Simulation summary

F at the Σ9 (221)[1-10] symmetric tilt grain boundary in fcc Cu (one solute atom per 0.77 nm²) was studied in r2SCAN (remark: this method missed its lab check), where its segregation energy from a substitutional site in bulk Cu (negative if bound) (most stable site) equals -0.73 eV.